Simulation summary

Calculations on the (001) surface of Au5Zn2Al2 (C2/m) (10.4 Å film) with rev-vdW-DF2 (remark: doubtful: it includes the strain energy of another functional's geometry) yield a specific surface energy of 0.77 J/m2.